First-principles data

r2SCAN ΔSCF run on bixbyite In2O3, vacancy–Zr defect pair (V_In–Zr_In), charge -2, on the In site with 6 O at 2.18 Å and the In site with 6 O at 2.13 to 2.23 Å, atom: O with 3 In at 2.04 to 2.13 Å, 2.5 Å from the defect (remark: such values missed their lab check) finished: O 1s core-level shift relative to the perfect crystal = -1.50 eV, initial-state O 1s binding-energy shift with respect to the pristine crystal = -1.59 eV, ΔEB(O 1s) due to final-state effects (vs. the pristine host) = 0.09 eV
RPBE on r2SCAN geometries run on clean AlN(10-10), recoil ejection of Al from the surface, momentum imparted along the outward normal to Al lying 0.21 Å below the uppermost atom and held to the surface by 3 Al-N bonds, 0.93 nm² surface cell at 0 K (remark: not checked against measurements) finished: unrelaxed binding energy of Al (cost of removal as a neutral atom, all atoms fixed) = 10.60 eV
r2SCAN+rVV10 run on shorted PbTiO3-based FeCAP (P4mm phase, (001) orientation) with Pt(001) electrodes, 9 cation planes thick, ending in PbO, fcc Pt strained to fit the film, abrupt single-domain model, planes counted from the interface that the polarization points away from (remark: not checked against measurements) finished: layer-averaged cation Bader charge (cation layer 1) = 1.42 e, layer-averaged cation Bader charge (cation layer 2) = 2.29 e, layer-averaged cation Bader charge (cation layer 3) = 1.43 e, layer-averaged cation Bader charge (cation layer 4) = 2.29 e, layer-averaged cation Bader charge (cation layer 5) = 1.43 e, layer-averaged cation Bader charge (cation layer 6) = 2.29 e
DFT (PBEsol) run on Si at a Ni site of the [001] Σ5 (310) symmetric tilt grain boundary in C1 (CaF2-type) NiSi2, a single antisite in a boundary cell of area 0.92 nm² (remark: not checked against measurements) finished: E_seg at the most stable segregation site, relative to a substitutional site in bulk NiSi2 (negative if bound) = -1.53 eV
DFT (r2SCAN) run on amorphous Ga2O3, Ga atom (bonded to 5 O; to 6 O without the defect; 2.23 Å from the defect) at an O vacancy holding two H (charge +2; as one H on metal and a hydroxyl; the missing O was bonded to 4 Ga; nearest metals Ga at 1.8 Å, Ga at 2.1 Å, Ga at 2.2 Å, Ga at 2.4 Å and Ga at 3.3 Å) (remark: such values missed their lab check; a learned potential made the glass) finished: ⁷¹Ga quadrupole coupling constant (C_Q) = -12.1 MHz, electric field gradient asymmetry parameter = 0.45
DFT (LDA) run on an antiparallel bilayer of ZrSe2 in AbC AcB stacking, at +2% biaxial strain, sites lettered from the bottom, anions in capitals (remark: not checked against measurements) finished: van der Waals gap (distance between facing atomic planes) = 2.933 Å, electrostatic potential of the top vacuum region relative to the bottom one = 95.0 mV, interlayer shear frequency ωS in the rigid-layer model = 13.4 cm^-1, interlayer breathing mode frequency in the rigid-layer approximation = 34.2 cm^-1, change in average atomic-site electrostatic potential from the bottom layer to the top layer = 78.1 mV
DD-r2SCAN run on corundum (Al2O3), interstitial Ru atom (Ru_i), net spin moment: 1 μB for charge -1, 0 μB for charge -2 (remark: one charge is never the lowest (negative U); such barriers missed their lab check, and real ones can be far lower) finished: classical electron trapping barrier from configuration-coordinate potential energy curves, defect charge -1 before capture = 0.07 eV, activation barrier for capture of an electron at charge -1, Marcus model = 0.05 eV
DFT (r2SCAN) run on hexagonal GaN, interstitial O atom (O_i), net magnetization 1 μB (q = -1), 0 μB (q = -2), metastable geometry for q = -2 (remark: one charge is never the lowest (negative U); such values missed their lab check) finished: free-to-bound emission linewidth at 0 K (hole capture in charge state -2) = 0.42 eV
transition-state theory on optB88-vdW//r2SCAN+rVV10 run on amorphous InGaZnO4 with 6.9 OH per nm², reaction O-H* + Ru(tmm)(CO)3 → O-Ru(CO)3(tmm·H)* (Ru(tmm)(CO)3 = tricarbonyl(trimethylenemethane)ruthenium) at a full inhibitor layer of butanethiol (bound by BuSH + OH* → C4H9S* + H2O; 5.2 per nm²), 1.16 nm² cell, gas at 10 Pa (remark: not checked against measurements; from a constrained structure, not a true saddle; one patch of a glass that a learned potential made; the slab has a lower form; with estimated vibrations) finished: log10 of the rate constant from the adsorbed state in s⁻¹ at 250 °C = -35.4
DFT (PBEsol) run on cubic AlOs (space group Pm-3m), Al randomly substituted for Os, Os-site fraction 12%, overall site fraction 6.1/100 finished: typical nearest-neighbor distance d(Os–Os) = 2.98 Å, typical distance d(Os–Al) to the closest Al atom = 2.54 Å, typical nearest-neighbor distance d(Al–Al) = 2.70 Å
r2SCAN+rVV10 run on clean TiN(100) surface, reaction WCl5 → WCl4* + Cl* at a full inhibitor layer of bis(dimethylamino)dimethylsilane (bound by SiMe2(NMe2)2 → SiC4H12N* + C2H6N*; 1.1 per nm²), less one molecule per cell,, A = 1.78 nm² per cell (remark: its electronic state is in doubt) finished: Bader net atomic charge of the reacting Ti at the saddle point = 1.91 e, Bader net atomic charge of the reacting W at the saddle point = 1.45 e, Bader net atomic charge of the reacting Cl at the saddle point = -0.69 e
DFT (LDA) run on wurtzite GaN with Gd on 8.33% of the cation sites, (0001) film at -2% biaxial strain, one quasi-random Ga44Gd4N48 cell, uniform polarization reversal through the layered hexagonal structure (remark: the same calculation in r2SCAN+rVV10 missed its lab check; real films switch at far lower fields) finished: forward intrinsic coercive field (maximum-slope estimate from the switching path) = 52.5 MV/cm, ideal coercive field from the steepest point of the switching energy profile, backward = 53.7 MV/cm
DFT (PBEsol) run on cubic AlRu (space group Pm-3m), substitutional Cr on the Al site (Cr_Al) (remark: not checked against measurements; it's magnetic in only some functionals) finished: formation energy relative to the most stable Cr site in the extreme Ru-rich limit, where a native defect has zero formation energy = 0.00 eV, formation energy relative to the most stable Cr site in the extreme Al-rich limit, where a native defect has zero formation energy = 0.24 eV, ΔEf relative to the most stable Cr site (midpoint chemical potentials) = 0.00 eV
scalar-relativistic PBE0 run on an isolated pair of neutral Na and Sb atoms, lowest electronic state found, classical scattering by the repulsive part of the potential, by centre-of-mass energy (remark: not checked against measurements) finished: momentum-transfer cross section at 100 eV = 3.63 Å², momentum-transfer cross section at 300 eV = 2.19 Å², momentum-transfer cross section at 1000 eV = 1.07 Å², momentum-transfer cross section at 3000 eV = 0.507 Å²
hybrid DFT (HSE06) run on CaBe2Ge2-type As2Pt2Sr, r2SCAN-optimized geometry finished: ρ₀λ product along a (constant mean free path approximation) = 12.0 ×10⁻¹⁶ Ω m², (ρ₀λ)_c, constant mean free path = 45.8 ×10⁻¹⁶ Ω m², resistivity times electron mean free path (same λ for all states, from the directional mean of the conductivity) = 15.9 ×10⁻¹⁶ Ω m²
HSE06-D3(BJ)//r2SCAN+rVV10 run on clean monoclinic HfO2(-111) surface, ligand transfer O* + SO2Cl2 → O-SO2Cl* + Cl*, which hands Cl to a top Hf atom (originally bonded to 6 O), surface area of 1.31 nm² per cell (remark: not checked against measurements) finished: adsorption energy of the reactant in the initial state, negative when bound = -1.09 eV
scalar-relativistic r2SCAN run on isolated Ag⁰–Te⁰ atom pair, lowest state found, a positive value means Te is the positive end of the dipole finished: dipole moment at a separation of 0.8 Å = 1.22 D, dipole moment at a separation of 0.9 Å = -5.31 D, dipole moment at a separation of 1 Å = 1.22 D, dipole moment at a separation of 1.1 Å = 0.48 D, dipole moment at a separation of 1.2 Å = -0.20 D, dipole moment at a separation of 1.3 Å = -0.90 D
DFT (r2SCAN) run on oxygen interstitial defect in amorphous In-Ga-Zn oxide of metal composition In:Ga:Zn = 1:1:4, at a site where it rests at charge 0 as a peroxide ion, with O bonded to Zn at 1.94 Å, Zn at 1.94 Å, In at 2.54 Å, and O bonded to In at 2.12 Å, Zn at 2.21 Å, Fermi level at the conduction band minimum, against ½O2 (remark: a learned potential made the glass; not checked against measurements, and a related check on crystals missed; a single hole may be bound too weakly; one site in one model; a lower form of another sort isn't counted) finished: ΔEf (charge -1) = 0.21 eV
rev-vdW-DF2//r2SCAN+rVV10 run on amorphous Si3N4 with 4.3 NH2 and 4.3 NH per nm², HfCl4 adsorbed on a full inhibitor layer of dichlorodimethylsilane (bound by SiMe2Cl2 + H* → SiC2H6Cl* + HCl; 2.6 per nm²), less one molecule per cell,, 1.16 nm² cell (remark: not checked against measurements; one patch of a glass that a learned potential made; the slab has a lower form) finished: molecular ΔE_ads (negative for binding) = -1.39 eV
r2SCAN (VASP) run on hexagonal Si (space group P6_3/mmc), Si-site As substitution at the I3 (T2) fault lying in the (0001) plane, q = +1 (remark: not checked against measurements) finished: segregation energy at the site closest to the fault plane (negative = bound) = -0.021 eV
r2SCAN+rVV10 run on tetragonal Hf0.5Zr0.5O2:Ce (P42/nmc, Ce at 6.25% of cations), epitaxial constraint: polar phase (111), biaxial strain +2%, orientation of lowest energy for this phase, 1 SQS, Hf15Zr15Ce2O64 (remark: the tetragonal cell is distorted, and is tetragonal only on average) finished: effective CN of O = 3.2, average bond distance of O to its bonded neighbors = 2.143 Å
HSE06-D3(BJ)//r2SCAN+rVV10 run on OH-terminated amorphous SiO2 (4.1 OH nm⁻²), (cyclopentadienyl)trimethoxohafnium adsorbed on a full inhibitor layer of (dimethylamino)trimethylsilane (bound by SiMe3(NMe2) + H* → SiC3H9* + C2H7N; 2.8 per nm²), less one molecule per cell,, A = 1.45 nm² per cell (remark: not checked against measurements; one patch of a glass that a learned potential made; the slab has a lower form) finished: molecular ΔE_ads (negative for binding) = -0.77 eV
r2SCAN+rVV10//rev-vdW-DF2 run on reaction SiCH3* + H* → CH4* + Si* on Si-terminated tetragonal MoSi2(112) precovered with 14.5 O per nm², in-plane cell area 1.24 nm² (remark: the same calculation in rev-vdW-DF2 missed its lab check on clean surfaces' barriers; the surface itself rearranges; the layer rearranges into a higher form than its reference, and a lower one may exist; the layer has a lower arrangement that the search missed; may include a further rebuilding of the surface; the products may have a lower form, or attract) finished: reverse barrier height, Eb,rev, from products at infinite separation on the surface = 0.34 eV
ωB97X-D3(BJ) run on gaseous TaCl4Br⁻, doublet, anion of: bromotetrachlorotantalum finished: min. Ta-Cl distance (centre to ligand) = 2.324 Å, maximum centre-to-ligand Ta–Cl distance = 2.403 Å, distance between the tantalum and bromine atoms = 2.482 Å, narrowest Br–Ta–Cl angle = 90 °, largest angle subtended at Ta by Br and Cl = 117 °, smallest chlorine–tantalum–chlorine angle = 90 °
optB88-vdW//rev-vdW-DF2 run on Ir(111) with adsorbed N(CH3)2 (remark: the same calculation in rev-vdW-DF2 missed its lab check) finished: formation energy E_f with respect to gaseous CH4, NH3 and H2 = 1.16 eV
RPBE on rescaled r2SCAN geometries run on tetragonal Al3Ti (space group I4/mmm), isolated [001] nanowire with a diameter of 0.61 nm, made, D022 structure, 16 atoms per repeat, as Al12Ti4, 300 K, current along the wire (remark: not checked against measurements; partly reconstructed from the ideal cut) finished: ballistic conductance Gb = 1.19 G₀, area-specific ballistic conductance G_bal/A = 0.306 ×10¹⁵ S/m², specific ballistic conductance (G/A) divided by its bulk value = 0.626, bulk-normalized conductivity (CRTA, same τ as bulk) = 0.421, percentage of ballistic conductance carried by majority-spin electrons = 45 %
ωB97X-D3(BJ) run on gas-phase protolysis Mo(CH2CHCH2)Cp(CO)2 + HI → MoCpI(CO)2 + CH3CHCH2 finished: length of the new molybdenum–iodine bond in the first reaction product = 2.61 Å, Mayer bond order between the newly bonded Mo and I atoms in the first product = 1.13, partial atomic charge (Hirshfeld) on Mo in product 1 = 0.35 e, length of the new hydrogen–carbon bond in the second reaction product = 1.10 Å, Mayer bond order of the second product's new hydrogen–carbon bond = 0.96
DFT (r2SCAN) run on interstitial O2 in amorphous In-Ga-O (In:Ga = 1:2), adjacent to a void, where the 0 charge state is a spin-triplet O2 molecule with one O coordinated to In at 2.48 Å and the other to no cation (remark: a learned potential made the glass; not checked against measurements, and a related check on crystals missed; one site in one model) finished: correlation energy U including structural relaxation = 0.07 eV
r2SCAN+rVV10 run on bare W(110), reaction MoOCl4 → MoOCl3* + Cl* (dissociative adsorption), 1.13 nm² cell (remark: not checked against measurements) finished: overall reaction energy, from the separated reactants to the product = -6.92 eV
rev-vdW-DF2 run on ALD surface step MoO2Cl2* + H* → MoO2Cl* + HCl* on Mo(110) with 5.3 nm⁻² of preadsorbed H, in-plane cell area 1.12 nm² (remark: this method missed its lab check on clean surfaces' barriers; it may split as it lands; only an estimate, as no saddle converged) finished: activation energy Ea (reference: reactants adsorbed separately) = 2.94 eV
harmonic transition-state theory on RPBE//rev-vdW-DF2 run on the reaction HCO* → CH* + O* on Co/Si-terminated CoSi(100) precovered with 13.7 Si per nm², 1.17 nm² cell (remark: the barrier may be far too high, as the path may not begin at the reactant's lowest pose) finished: log10(k_rev/s⁻¹) at 300 °C, per site at unit coverages = -9.2
r2SCAN+rVV10 run on wurtzite-type BeO with magnesium substituted on 41.7% of the cation sites, stress-free, Be28Mg20O48 SQS supercell, one configuration finished: average Bader charge per Be atom = 1.76 e, average Bader charge per Mg atom = 1.73 e, average Bader charge per O atom = -1.75 e